Computed values

With HSE06, we obtain for Sr3GaP3 in Cmce (temperature: 300) a BTE-calculated κ_latt in the direction of easiest heat flow at 300 K (DFT-HSE06) of 2.49 W/m-K, a κL,avg (300 K, isotopically pure, BTE, HSE06) of 2.24 W/m-K, a four-phonon scattering fraction for heat-carrying phonons at 300 K (BTE, HSE06) of 5.9 %, a MFP below which phonons contribute 50% of κ_lat at 300 K (HSE06, BTE) of 50.8 nm, a lattice thermal conductivity along the a axis at 300 K from the Boltzmann transport equation with HSE06 of 1.99 W/m-K and a lattice thermal conductivity κb at 300 K from HSE06 BTE calculations of 2.22 W/m-K.

Calculations on dimagnesium silicate in Fd-3m (temperature: 300) with HSE06 yield a BTE-calculated κ_latt in the direction of easiest heat flow at 300 K (DFT-HSE06) of 30.49 W/m-K, a κL,avg (300 K, isotopically pure, BTE, HSE06) of 31.37 W/m-K, a four-phonon scattering fraction for heat-carrying phonons at 300 K (BTE, HSE06) of 3.7 %, a MFP below which phonons contribute 50% of κ_lat at 300 K (HSE06, BTE) of 56.6 nm, a lattice thermal conductivity along the a axis at 300 K from the Boltzmann transport equation with HSE06 of 30.49 W/m-K and a lattice thermal conductivity κb at 300 K from HSE06 BTE calculations of 30.49 W/m-K. As measured, Mg2SiO4 (forsterite, Pnma) has a thermal conductivity of 3.3 W/(m K) (ceramic).

Calculations on cubic zinc monosulfide with HSE06 yield a BTE-calculated κ_latt in the direction of easiest heat flow at 300 K (DFT-HSE06) of 35.43 W/m-K.

With HSE06, we obtain for HgBeTe2 in I-42d (temperature: 300) a BTE-calculated κ_latt in the direction of easiest heat flow at 300 K (DFT-HSE06) of 2.39 W/m-K, a κL,avg (300 K, isotopically pure, BTE, HSE06) of 2.33 W/m-K, a four-phonon scattering fraction for heat-carrying phonons at 300 K (BTE, HSE06) of 19.7 %, a MFP below which phonons contribute 50% of κ_lat at 300 K (HSE06, BTE) of 164.3 nm, a lattice thermal conductivity along the a axis at 300 K from the Boltzmann transport equation with HSE06 of 2.39 W/m-K and a lattice thermal conductivity κb at 300 K from HSE06 BTE calculations of 2.39 W/m-K.

With HSE06, we obtain for CsHoZnTe3 in Cmcm a BTE-calculated κ_latt in the direction of easiest heat flow at 300 K (DFT-HSE06) of 1.27 W/m-K.

With HSE06, we obtain for MgZn2BeO4 in I-42m a BTE-calculated κ_latt in the direction of easiest heat flow at 300 K (DFT-HSE06) of 31.28 W/m-K.

With HSE06, we obtain for Ga2Al2Sb2O9 in Pbam (temperature: 300) a BTE-calculated κ_latt in the direction of easiest heat flow at 300 K (DFT-HSE06) of 6.37 W/m-K, a κL,avg (300 K, isotopically pure, BTE, HSE06) of 4.93 W/m-K, a four-phonon scattering fraction for heat-carrying phonons at 300 K (BTE, HSE06) of 19.5 %, a MFP below which phonons contribute 50% of κ_lat at 300 K (HSE06, BTE) of 46.2 nm, a lattice thermal conductivity along the a axis at 300 K from the Boltzmann transport equation with HSE06 of 3.80 W/m-K and a lattice thermal conductivity κb at 300 K from HSE06 BTE calculations of 4.44 W/m-K.

Calculations on BaGa2O4 in P21/m (temperature: 300) with HSE06 yield a BTE-calculated κ_latt in the direction of easiest heat flow at 300 K (DFT-HSE06) of 7.36 W/m-K, a κL,avg (300 K, isotopically pure, BTE, HSE06) of 5.47 W/m-K, a four-phonon scattering fraction for heat-carrying phonons at 300 K (BTE, HSE06) of 6.7 %, a MFP below which phonons contribute 50% of κ_lat at 300 K (HSE06, BTE) of 22.6 nm, a lattice thermal conductivity along the a axis at 300 K from the Boltzmann transport equation with HSE06 of 7.35 W/m-K and a lattice thermal conductivity κb at 300 K from HSE06 BTE calculations of 5.63 W/m-K.

With HSE06, we obtain for CuGa2AsSe2 in I-4m2 a BTE-calculated κ_latt in the direction of easiest heat flow at 300 K (DFT-HSE06) of 9.78 W/m-K.

With HSE06, we obtain for TiSn2O4 in P42/mbc (temperature: 300) a BTE-calculated κ_latt in the direction of easiest heat flow at 300 K (DFT-HSE06) of 4.55 W/m-K, a κL,avg (300 K, isotopically pure, BTE, HSE06) of 2.49 W/m-K, a four-phonon scattering fraction for heat-carrying phonons at 300 K (BTE, HSE06) of 16.0 %, a MFP below which phonons contribute 50% of κ_lat at 300 K (HSE06, BTE) of 11.0 nm, a lattice thermal conductivity along the a axis at 300 K from the Boltzmann transport equation with HSE06 of 1.42 W/m-K and a lattice thermal conductivity κb at 300 K from HSE06 BTE calculations of 1.42 W/m-K.

With HSE06+D3, we obtain for Mg2In2S5 in P-3m1 (temperature: 300) a BTE-calculated κ_latt in the direction of easiest heat flow at 300 K (DFT-HSE06) of 9.38 W/m-K, a κL,avg (300 K, isotopically pure, BTE, HSE06) of 6.92 W/m-K, a four-phonon scattering fraction for heat-carrying phonons at 300 K (BTE, HSE06) of 12.3 %, a MFP below which phonons contribute 50% of κ_lat at 300 K (HSE06, BTE) of 39.4 nm, a lattice thermal conductivity along the a axis at 300 K from the Boltzmann transport equation with HSE06 of 9.38 W/m-K and a lattice thermal conductivity κb at 300 K from HSE06 BTE calculations of 9.38 W/m-K.

With HSE06, we obtain for SbO(PO4) in P212121 (temperature: 300) a BTE-calculated κ_latt in the direction of easiest heat flow at 300 K (DFT-HSE06) of 9.00 W/m-K, a κL,avg (300 K, isotopically pure, BTE, HSE06) of 5.70 W/m-K, a four-phonon scattering fraction for heat-carrying phonons at 300 K (BTE, HSE06) of 17.1 %, a MFP below which phonons contribute 50% of κ_lat at 300 K (HSE06, BTE) of 39.4 nm, a lattice thermal conductivity along the a axis at 300 K from the Boltzmann transport equation with HSE06 of 9.00 W/m-K and a lattice thermal conductivity κb at 300 K from HSE06 BTE calculations of 3.31 W/m-K.